{"formula": "Tm5OsTe4", "sg": "I4/mmm", "xc": "r2SCAN+rVV10", "remark": "4f moments left out; the magnetic order is undecided", "total magnetic moment per atom [μB per atom]": 0.01}
{"formula": "Hf3O4H4", "sg": "C2/m", "xc": "r2SCAN meta-GGA", "total magnetic moment per atom [μB per atom]": 0.00}
{"formula": "Mo7B2", "sg": "Pmmm", "xc": "r2SCAN meta-GGA", "total magnetic moment per atom [μB per atom]": 0.00}
{"formula": "Y4Cu4O9", "sg": "Pmm2", "xc": "r2SCAN+U", "total magnetic moment per atom [μB per atom]": 0.00}
{"formula": "InTiO", "sg": "Pmmn", "xc": "r2SCAN meta-GGA", "total magnetic moment per atom [μB per atom]": 0.00}
{"formula": "MnCoGa", "sg": "Pnma", "xc": "r2SCAN meta-GGA", "total magnetic moment per atom [μB per atom]": 0.00}
{"formula": "Hf2Se5", "sg": "P21/m", "xc": "r2SCAN+rVV10", "total magnetic moment per atom [μB per atom]": 0.00}
{"formula": "Ni2TiS4", "sg": "P2/m", "xc": "r2SCAN meta-GGA", "total magnetic moment per atom [μB per atom]": 0.00}
{"formula": "CaCO3", "sg": "C2/c", "xc": "r2SCAN meta-GGA", "total magnetic moment per atom [μB per atom]": 0.00}
{"formula": "Al2CN", "sg": "R-3m", "xc": "r2SCAN meta-GGA", "total magnetic moment per atom [μB per atom]": 0.00}
{"formula": "NbPdS3", "sg": "C2/c", "xc": "r2SCAN+rVV10", "total magnetic moment per atom [μB per atom]": 0.00}
{"formula": "ZnBe2S3", "sg": "P42/mnm", "xc": "r2SCAN+rVV10", "total magnetic moment per atom [μB per atom]": 0.00}
{"formula": "MnSi2", "sg": "P4/mmm", "xc": "r2SCAN meta-GGA", "total magnetic moment per atom [μB per atom]": 0.00}
{"formula": "ThCr2Ge2", "sg": "I4/mmm", "xc": "DFT (PBEsol)", "total magnetic moment per atom [μB per atom]": 0.00}
{"formula": "La2MgSnTe6", "sg": "P4mm", "xc": "r2SCAN+rVV10", "total magnetic moment per atom [μB per atom]": 0.00}
{"formula": "Cr2GeO5", "sg": "P-1", "xc": "r2SCAN+U", "total magnetic moment per atom [μB per atom]": 0.00}
{"formula": "MgAgGa3Bi4", "sg": "P-43m", "xc": "r2SCAN+rVV10", "total magnetic moment per atom [μB per atom]": 0.00}
{"formula": "W4Si3", "sg": "P6/mmm", "xc": "r2SCAN meta-GGA", "total magnetic moment per atom [μB per atom]": 0.00}
{"formula": "BiRu2O5", "sg": "Pnma", "xc": "r2SCAN+rVV10", "total magnetic moment per atom [μB per atom]": 0.00}
{"formula": "VRuAs", "sg": "P-62m", "xc": "r2SCAN meta-GGA", "total magnetic moment per atom [μB per atom]": 0.00}
{"formula": "TiIn2C", "sg": "P4/mmm", "xc": "r2SCAN meta-GGA", "total magnetic moment per atom [μB per atom]": 0.00}
{"formula": "Ta3Ir3Bi2", "sg": "Amm2", "xc": "r2SCAN+rVV10", "total magnetic moment per atom [μB per atom]": 0.00}
{"formula": "CuNbCO5", "sg": "P21/c", "xc": "r2SCAN+rVV10", "total magnetic moment per atom [μB per atom]": 0.00}
{"formula": "TiRu3B2", "sg": "Cmc21", "xc": "r2SCAN meta-GGA", "total magnetic moment per atom [μB per atom]": 0.00}